Crystal  System  Theory  Remark  Vertical ionization energy from occupied level 4 (counted from the HOMO, degenerate levels as one) [eV]  Vertical ionization energy from occupied level 5 (counted from the HOMO, degenerate levels as one) [eV]
gaseous CH3Cl  name: chloromethane  G0W0@ωB97X-D3(BJ)//ωB97X-D3(BJ)  not checked against measurements  22.3  26.8